DFT results

At the r2SCAN+U level, La11V12O36 (space group P1) shows a calculated SOC-corrected band gap of 0.46 eV.

At the TASK level, tetragonal Ti₄SnO₁₀ (space group P4̄2₁m, no. 113) shows a calculated offset of the lowest direct gap above the band gap from the TASK meta-GGA of 0.02 eV.

As measured, PbBi2Te4 (R-3m) has a formation enthalpy of -150 kJ/mol. At the r2SCAN+rVV10 level, rucklidgeite (PbBi₂Te₄) (spin polarization neglected) shows a ΔE_f of -0.33 eV atom⁻¹.

At the the study of a defect (r2SCAN+rVV10, against HSE06's band edges) level, In on Sn's site in MgZnSn2As4 (space group I-4) shows a formation energy of the defect with the Fermi level at mid-gap, under growth conditions that favour it of 0.44 eV and a formation energy of the defect on its preferred site (Fermi level at midgap, most favourable chemical potentials) of 0.44 eV.

According to r2SCAN+D4, monoclinic AsSe₂ (space group C2/m, no. 12) has a bulk elastic modulus of 30 GPa.

At the HSE06 level, rhombohedral K₃CuS₂ (space group R3̄c, no. 167) shows a ΔE_f of -1.04 eV atom⁻¹.

According to r2SCAN+rVV10, tetragonal LiZn₂GaS₄ (space group I4̄2m, no. 121) has a hydrogenic donor binding energy of 60.8 meV, an effective donor Bohr radius a_D of 15.1 angstrom and a total (electronic + ionic) dielectric constant ε_0 for screening of a point charge of 7.8.

At the r2SCAN level, monoclinic Hf₃NiSi₃ (space group C2/m, no. 12) shows a volume of 15.9 Å3/atom.

At the r2SCAN level, the (1 1 1̄) face of monoclinic Ca₂InTaO₆ (space group P2₁/c, no. 14) shows a surface energy σ of 1.37 J m⁻².

According to r2SCAN+U, monoclinic CoCr₄Sn₃(PO₄)₈ (space group Cm, no. 8) has a density of 4.08 g/cm³, a decomposition energy ΔE_d (compound minus competing phases) of 78 meV atom⁻¹ and a DOS at E_F of 0.17 per eV per atom.

According to r2SCAN, monoclinic Y₂Ta₃Si₄ (space group P2₁/c, no. 14) has a bulk elastic modulus of 157 GPa.

At the r2SCAN level, orthorhombic Zr₂NbC₃ (space group Pnma, no. 62) shows a degree of elongation of the equilibrium particle shape of 1, an equilibrium morphology flatness of 1, a Wulff-averaged surface energy of 1.565 J m⁻², an energy of formation for a particle 5 nanometres in size of -0.707 eV atom⁻¹ and a Wulff crystal sphericity of 0.81.